Calculations on KSbF4 (Pmmn) with DFT-r2SCAN yield a m<sub>e</sub>* (DOS) of 5.5 m₀, an effective density of states in the conduction band at 300 K of 3.2e+20 cm^-3, an E<sub>CB2</sub> − E<sub>CB1</sub> of 0.00 eV, a hole effective mass of 5.4 m₀, a valence band DOS mass of 6.4 m₀ and an effective density of states at the valence band edge at 300 K of 4.1e+20 cm^-3. Calculations on trigonal I6 Li2 Pd1 (#162) with r2SCAN+rVV10 yield a m<sub>e</sub>* (DOS) of 8.5 m₀, an effective density of states in the conduction band at 300 K of 6.3e+20 cm^-3, an E<sub>CB2</sub> − E<sub>CB1</sub> of 0.00 eV, a hole effective mass of 1.7 m₀, a valence band DOS mass of 3.3 m₀ and an effective density of states at the valence band edge at 300 K of 1.5e+20 cm^-3. With DFT-r2SCAN, we obtain for PbSb2O6-type SrSb<sub>2</sub>O<sub>6</sub> (#162) a m<sub>e</sub>* (DOS) of 0.43 m₀, an effective density of states in the conduction band at 300 K of 7e+18 cm^-3, an E<sub>CB2</sub> − E<sub>CB1</sub> of 2.89 eV, a hole effective mass of 5.3 m₀, a valence band DOS mass of 8.5 m₀ and an effective density of states at the valence band edge at 300 K of 6.2e+20 cm^-3. With r2SCAN+U, we obtain for KCoCl3 (P63/mmc) a m<sub>e</sub>* (DOS) of 18 m₀, an effective density of states in the conduction band at 300 K of 1.9e+21 cm^-3, a gap to the next-higher conduction band in the same spin channel of 0.00 eV, a hole effective mass of 3.0 m₀, a valence band DOS mass of 5.1 m₀ and an effective density of states at the valence band edge at 300 K of 2.9e+20 cm^-3. With DFT-r2SCAN, we obtain for trigonal Ca1 N6 Re2 Sr3 (#164) a m<sub>e</sub>* (DOS) of 3.1 m₀, an effective density of states in the conduction band at 300 K of 1.4e+20 cm^-3, an E<sub>CB2</sub> − E<sub>CB1</sub> of 0.00 eV, a hole effective mass of 1.8 m₀, a valence band DOS mass of 1.7 m₀ and an effective density of states at the valence band edge at 300 K of 5.7e+19 cm^-3. Calculations on tetragonal Br2 F4 Pt1 Rb2 (#139) with DFT-r2SCAN yield a m<sub>e</sub>* (DOS) of 1.0 m₀, an effective density of states in the conduction band at 300 K of 2.6e+19 cm^-3, an E<sub>CB2</sub> − E<sub>CB1</sub> of 1.36 eV, a hole effective mass of 2.4 m₀, a valence band DOS mass of 4.1 m₀ and an effective density of states at the valence band edge at 300 K of 2.1e+20 cm^-3. Calculations on beta-CuAlCl<sub>4</sub> with r2SCAN+rVV10 yield a m<sub>e</sub>* (DOS) of 0.41 m₀, an effective density of states in the conduction band at 300 K of 6.6e+18 cm^-3, an E<sub>CB2</sub> − E<sub>CB1</sub> of 0.92 eV, a hole effective mass of 22 m₀, a valence band DOS mass of 14 m₀ and an effective density of states at the valence band edge at 300 K of 1.3e+21 cm^-3. Calculations on RbHSO4 (P21/c) with DFT-r2SCAN yield a m<sub>e</sub>* (DOS) of 0.53 m₀, an effective density of states in the conduction band at 300 K of 9.6e+18 cm^-3, an E<sub>CB2</sub> − E<sub>CB1</sub> of 0.80 eV, a valence band DOS mass of 21 m₀, an effective density of states at the valence band edge at 300 K of 2.4e+21 cm^-3 and an energy offset between the first and second valence bands of 0.00 eV. Calculations on Sr2BN2I (P21/m) with DFT-r2SCAN yield a m<sub>e</sub>* (DOS) of 0.37 m₀, an effective density of states in the conduction band at 300 K of 5.6e+18 cm^-3, an E<sub>CB2</sub> − E<sub>CB1</sub> of 0.77 eV, a hole effective mass of 7.9 m₀, a valence band DOS mass of 8.5 m₀ and an effective density of states at the valence band edge at 300 K of 6.2e+20 cm^-3. Calculations on Rb2LaYSe4 (P2/m) with r2SCAN+rVV10 yield a m<sub>e</sub>* (DOS) of 0.97 m₀, an effective density of states in the conduction band at 300 K of 2.4e+19 cm^-3, an E<sub>CB2</sub> − E<sub>CB1</sub> of 0.05 eV, a hole effective mass of 0.91 m₀, a valence band DOS mass of 1.4 m₀ and an effective density of states at the valence band edge at 300 K of 4.1e+19 cm^-3. Calculations on cubic F6 K1 P1 (#225) with DFT-r2SCAN yield a m<sub>e</sub>* (DOS) of 0.68 m₀, an effective density of states in the conduction band at 300 K of 1.4e+19 cm^-3, an E<sub>CB2</sub> − E<sub>CB1</sub> of 3.34 eV, a hole effective mass of 39 m₀ and an energy offset between the first and second valence bands of 0.00 eV. With r2SCAN+rVV10, we obtain for trigonal Ba1 H1 Hg1 Sb1 (#156) a m<sub>e</sub>* (DOS) of 0.059 m₀, an effective density of states in the conduction band at 300 K of 3.6e+17 cm^-3, an E<sub>CB2</sub> − E<sub>CB1</sub> of 1.79 eV, a hole effective mass of 0.22 m₀, a valence band DOS mass of 0.46 m₀ and an effective density of states at the valence band edge at 300 K of 7.8e+18 cm^-3. Calculations on Ba2EuCl7 (P21/c) with r2SCAN+rVV10 yield a m<sub>e</sub>* (DOS) of 5.5 m₀, an effective density of states in the conduction band at 300 K of 3.2e+20 cm^-3, a gap to the next-higher conduction band in the same spin channel of 0.00 eV, a separation between E<sub>c</sub>↑ and E<sub>c</sub>↓ of 4.14 eV, a hole effective mass of 20 m₀ and a valence band DOS mass of 7.3 m₀. With DFT-r2SCAN, we obtain for monoclinic Ac2 Mg1 S6 Ti1 (#12) a m<sub>e</sub>* (DOS) of 1.8 m₀, an effective density of states in the conduction band at 300 K of 5.9e+19 cm^-3, an E<sub>CB2</sub> − E<sub>CB1</sub> of 0.12 eV, a hole effective mass of 0.55 m₀, a valence band DOS mass of 0.77 m₀ and an effective density of states at the valence band edge at 300 K of 1.7e+19 cm^-3. Calculations on orthorhombic O4 Sn1 V1 (#65) with r2SCAN+U yield a m<sub>e</sub>* (DOS) of 6.2 m₀, an effective density of states in the conduction band at 300 K of 3.9e+20 cm^-3, a gap to the next-higher conduction band in the same spin channel of 0.50 eV, a separation between E<sub>c</sub>↑ and E<sub>c</sub>↓ of 0.82 eV, a hole effective mass of 2.3 m₀ and a valence band DOS mass of 3.0 m₀. With r2SCAN+U, we obtain for BaLa2CrO5 (Immm) a m<sub>e</sub>* (DOS) of 0.92 m₀, an effective density of states in the conduction band at 300 K of 2.2e+19 cm^-3, a gap to the next-higher conduction band in the same spin channel of 0.97 eV, a hole effective mass of 15 m₀, a valence band DOS mass of 11 m₀ and an effective density of states at the valence band edge at 300 K of 9.5e+20 cm^-3. Calculations on tetragonal Ba1 Cu4 O17 P4 Ti1 (#90) with DFT-r2SCAN yield a m<sub>e</sub>* (DOS) of 9.8 m₀, an effective density of states in the conduction band at 300 K of 7.7e+20 cm^-3, a gap to the next-higher conduction band in the same spin channel of 0.00 eV, a hole effective mass of 32 m₀, a valence band DOS mass of 20 m₀ and an effective density of states at the valence band edge at 300 K of 2.2e+21 cm^-3. With r2SCAN+rVV10, we obtain for RbNdSe2 (R-3m) a m<sub>e</sub>* (DOS) of 1.3 m₀, an effective density of states in the conduction band at 300 K of 3.8e+19 cm^-3, an E<sub>CB2</sub> − E<sub>CB1</sub> of 2.27 eV, a hole effective mass of 0.75 m₀, a valence band DOS mass of 1.5 m₀ and an effective density of states at the valence band edge at 300 K of 4.4e+19 cm^-3. With r2SCAN+U, we obtain for Ba3Cr2PuO9 (P-3m1) a m<sub>e</sub>* (DOS) of 8.1 m₀, an effective density of states in the conduction band at 300 K of 5.8e+20 cm^-3, a gap to the next-higher conduction band in the same spin channel of 0.01 eV, a hole effective mass of 4.2 m₀, a valence band DOS mass of 3.6 m₀ and an effective density of states at the valence band edge at 300 K of 1.7e+20 cm^-3. With DFT-r2SCAN, we obtain for tetragonal Be<sub>2</sub>Cm<sub>2</sub>GeO<sub>7</sub> (#113) a m<sub>e</sub>* (DOS) of 0.44 m₀, an effective density of states in the conduction band at 300 K of 7.4e+18 cm^-3, a gap to the next-higher conduction band in the same spin channel of 0.32 eV, a hole effective mass of 6.6 m₀, a valence band DOS mass of 5.9 m₀ and an effective density of states at the valence band edge at 300 K of 3.6e+20 cm^-3. With r2SCAN+rVV10, we obtain for orthorhombic Al2 As6 Ba5 (#55) a m<sub>e</sub>* (DOS) of 0.74 m₀, an effective density of states in the conduction band at 300 K of 1.6e+19 cm^-3, an E<sub>CB2</sub> − E<sub>CB1</sub> of 0.00 eV, a hole effective mass of 0.73 m₀, a valence band DOS mass of 1.9 m₀ and an effective density of states at the valence band edge at 300 K of 6.7e+19 cm^-3. Calculations on trigonal Cs2 F6 Np1 (#164) with DFT-r2SCAN yield a m<sub>e</sub>* (DOS) of 33 m₀, an effective density of states in the conduction band at 300 K of 4.7e+21 cm^-3, a gap to the next-higher conduction band in the same spin channel of 0.21 eV, a valence band DOS mass of 34 m₀, an effective density of states at the valence band edge at 300 K of 5.1e+21 cm^-3 and a VB1–VB2 splitting in the spin channel of the VBM of 0.06 eV. Calculations on rhombohedral Hg1 Se2 Zr1 (#166) with r2SCAN+rVV10 yield a m<sub>e</sub>* (DOS) of 0.93 m₀, an effective density of states in the conduction band at 300 K of 2.3e+19 cm^-3, an E<sub>CB2</sub> − E<sub>CB1</sub> of 2.16 eV, a hole effective mass of 0.33 m₀, a valence band DOS mass of 2.0 m₀ and an effective density of states at the valence band edge at 300 K of 6.9e+19 cm^-3. With r2SCAN+U+rVV10, we obtain for triclinic Cl8 Fe2 K1 V1 (#2) a m<sub>e</sub>* (DOS) of 10 m₀, an effective density of states in the conduction band at 300 K of 8.2e+20 cm^-3, a gap to the next-higher conduction band in the same spin channel of 1.24 eV, a hole effective mass of 30 m₀, a valence band DOS mass of 12 m₀ and an effective density of states at the valence band edge at 300 K of 9.8e+20 cm^-3. Calculations on orthorhombic As1 Au1 Cs1 Rb1 (#40) with r2SCAN+rVV10 yield a m<sub>e</sub>* (DOS) of 1.0 m₀, an effective density of states in the conduction band at 300 K of 2.7e+19 cm^-3, an E<sub>CB2</sub> − E<sub>CB1</sub> of 0.30 eV, a hole effective mass of 2.0 m₀, a valence band DOS mass of 2.0 m₀ and an effective density of states at the valence band edge at 300 K of 7.1e+19 cm^-3. With DFT-r2SCAN, we obtain for triclinic As2 Cd2 Cu1 O8 (#2) a m<sub>e</sub>* (DOS) of 21 m₀, an effective density of states in the conduction band at 300 K of 2.3e+21 cm^-3, a gap to the next-higher conduction band in the same spin channel of 0.25 eV, a hole effective mass of 9.0 m₀, a valence band DOS mass of 9.7 m₀ and an effective density of states at the valence band edge at 300 K of 7.5e+20 cm^-3. Calculations on rhombohedral Se2 Tl1 Y1 (#166) with r2SCAN+rVV10 yield a m<sub>e</sub>* (DOS) of 3.5 m₀, an effective density of states in the conduction band at 300 K of 1.6e+20 cm^-3, an E<sub>CB2</sub> − E<sub>CB1</sub> of 0.00 eV, a hole effective mass of 0.29 m₀, a valence band DOS mass of 0.31 m₀ and an effective density of states at the valence band edge at 300 K of 4.3e+18 cm^-3. Calculations on monoclinic Cu1 F16 Sb2 Xe2 (#14) with r2SCAN+rVV10 yield a m<sub>e</sub>* (DOS) of 10 m₀, an effective density of states in the conduction band at 300 K of 7.9e+20 cm^-3, a gap to the next-higher conduction band in the same spin channel of 0.00 eV, a separation between E<sub>c</sub>↑ and E<sub>c</sub>↓ of 1.47 eV, a hole effective mass of 38 m₀ and a valence band DOS mass of 11 m₀. With r2SCAN+U, we obtain for monoclinic Mn1 O6 Pd1 Y2 (#14) a m<sub>e</sub>* (DOS) of 1.5 m₀, an effective density of states in the conduction band at 300 K of 4.5e+19 cm^-3, a gap to the next-higher conduction band in the same spin channel of 0.00 eV, a separation between E<sub>c</sub>↑ and E<sub>c</sub>↓ of 0.29 eV, a hole effective mass of 0.95 m₀ and a valence band DOS mass of 1.2 m₀. Calculations on monoclinic C<sub>20</sub>H<sub>14</sub>Te<sub>2</sub> (#15) with r2SCAN+rVV10 yield a m<sub>e</sub>* (DOS) of 10 m₀, an effective density of states in the conduction band at 300 K of 8.5e+20 cm^-3, an E<sub>CB2</sub> − E<sub>CB1</sub> of 0.00 eV, a hole effective mass of 5.5 m₀, a valence band DOS mass of 7.2 m₀ and an effective density of states at the valence band edge at 300 K of 4.9e+20 cm^-3. Calculations on orthorhombic B2 Mg1 O4 (#60) with DFT-r2SCAN yield a m<sub>e</sub>* (DOS) of 0.50 m₀, an effective density of states in the conduction band at 300 K of 8.9e+18 cm^-3, an E<sub>CB2</sub> − E<sub>CB1</sub> of 0.85 eV, a hole effective mass of 4.2 m₀, a valence band DOS mass of 5.9 m₀ and an effective density of states at the valence band edge at 300 K of 3.6e+20 cm^-3. With r2SCAN+rVV10, we obtain for CuC10N2H8I2Cl2 (P-1) a m<sub>e</sub>* (DOS) of 19 m₀, an effective density of states in the conduction band at 300 K of 2.1e+21 cm^-3, a gap to the next-higher conduction band in the same spin channel of 1.43 eV, a valence band DOS mass of 15 m₀, an effective density of states at the valence band edge at 300 K of 1.5e+21 cm^-3 and a VB1–VB2 splitting in the spin channel of the VBM of 0.20 eV.